HSE06 on r2SCAN+rVV10 geometries gives Sc-doped wurtzite GaN with Sc on 50% of cation sites (film orientation (0001), +3% biaxial strain, Ga24Sc24N48 simulation cell, one quasi-random structure) (remark: this method missed its lab check) a theoretical bandgap (counting any defect levels) of 3.19 eV.
r2SCAN gives C_Si substitutional defect at the coincidence-site interface of B20-type CoSi(001) and Ti-terminated TiN(111) (area per solute 1.15 nm², supercell with 6:15 surface cells, rotation angle 0°, in-plane strains in TiN of 1.5% and -2.4%) (remark: not checked against measurements; an idealized interface, with no sites tried inside the TiN; may not be fully relaxed; the host has moments that may be an artifact; the interface was relaxed in a higher electronic state) a minimum segregation energy over all sites, relative to a substitutional site in bulk CoSi (negative if bound) of -2.37 eV.
HSE06 on r2SCAN+rVV10 geometries predicts that 2H-MoS2 (P63/mmc) substitutionally doped with arsenic to 7.7×10²⁰ cm⁻³ (2.08% of the sulfur sites) (ordered uncharged dopants in a bulk layered crystal, r2SCAN+rVV10-optimized lattice of the undoped material, spin-orbit effects ignored) (remark: this method missed its lab check) has a theoretical energy gap change due to doping, between the band edges of host character of -0.125 eV.
RPBE ΔSCF on r2SCAN+rVV10 geometries gives a C atom (bonded to 2 H and 2 C; one of 2 alike) of intact adsorbed BuSH on Mo(110) (clean surface) (at a coverage of 0.89/nm²) (remark: not checked against measurements; at best metastable, as a reacted form is lower; the hole is probably overscreened in this small cell; a charge-transfer final state, so the main line may lie higher) a core-level C 1s binding-energy shift (relative to C bonded to 2 H and 2 C in gaseous BuSH, 1.52 and 1.53 Å from its heavy neighbours, after adding the adsorbate-free surface's work function) of -1.00 eV.
PBE0-D3(BJ)//ωB97X-D3(BJ) gives the gas-phase dissociation MoCp2 → MoCp + Cp (remark: not checked against measurements) a BDE at 0 K of 5.31 eV.
RPBE gives a 2-atom Mo cluster on Pt(111) (lowest form found, unreacted with the surface) (remark: the same calculation in r2SCAN+rVV10 missed its lab check) a binding energy per atom relative to isolated adatoms (positive = bound) of 0.11 eV, an adatom detachment energy (one atom, final state an isolated adatom) of 0.22 eV, an E/atom above the bulk metal of 1.24 eV and an Eb = (E_slab + n E_atom − E_cluster/slab)/n of 4.41 eV.
transition-state theory on optB88-vdW//r2SCAN+rVV10 (no better than guessing on published processes) gives the initial uptake of HfCl4 after the inhibitor acetylacetone (enol) (100 Pa; a full layer wherever it stays) on amorphous Si3N4 with 4.3 NH2 and 4.3 NH per nm² versus amorphous SiO2 with 4.1 OH per nm² (precursor at 10 Pa) (remark: r2SCAN+rVV10 missed its lab check on sticking probabilities; first steps on ideal surfaces, not a film's selectivity; one patch of a glass that a learned potential made; the slab has a lower form; this approach missed its lab check on selectivity; uptake on Si3N4 may be too high) a log10 of the ratio of the uptake rate on Si3N4 to that on SiO2 at 250 °C of -21.2 and a log10 of the ratio of the uptake rate on Si3N4 to that on SiO2 at 350 °C of -18.7.
transition-state theory on HSE06-D3(BJ)//r2SCAN+rVV10 gives bis(acetylacetonato)dicarbonylruthenium adsorbed on a full inhibitor layer of (dimethylamino)trimethylsilane (bound by SiMe3(NMe2) + H* → SiC3H9* + C2H7N; 2.8 per nm²) on a-SiO2 (4.1 OH/nm²) (lateral cell area 1.45 nm², under 10 Pa of gas) (remark: not checked against measurements; one patch of a glass that a learned potential made; the slab has a lower form; with estimated vibrations) a log10 of the equilibrium fractional coverage of the molecular (non-dissociated) precursor state at 250 °C, ignoring its reactions of -7.1.
r2SCAN gives a substitutional F impurity in iridium (Ir) (Fm-3m) (remark: not checked against measurements; may not be converged with the cell's size) a formation energy relative to the most stable F site of 0.00 eV.
rev-vdW-DF2 predicts that TiCl2 adsorbed on N/Ti-terminated TiN(100) has a total net Bader charge summed over the adsorbate atoms of -0.17 e, a work function shift on adsorption at 1 adsorbate per 1.07 nm² of 0.68 eV and a wavenumber of the stiffest harmonic adsorbate mode of 415 cm⁻¹.
RPBE on r2SCAN+rVV10 geometries gives single Re atom on freestanding monolayer h-BN with a tetravacancy (one B and its three nearest neighbours missing) (remark: the same calculation in r2SCAN+rVV10 missed its lab check; a second code binds it more weakly) a binding energy at the most stable site, relative to the free atom (positive = bound) of 2.67 eV.
HSE06 on r2SCAN geometries gives an O atom (bonded to 1 Ga and 3 Zn; 2.77 Å from the defect) at an O vacancy holding one H (charge +1; as H on metal; the missing O was bonded to 3 In and 1 Zn; nearest metals Zn at 1.9 Å, In at 2.0 Å, In at 2.4 Å, In at 2.4 Å and Ga at 3.5 Å) in amorphous InGaZnO4 (remark: such values missed their lab check; a learned potential made the glass) an electric quadrupole coupling constant C_Q of the O-17 nucleus of -3.34 MHz.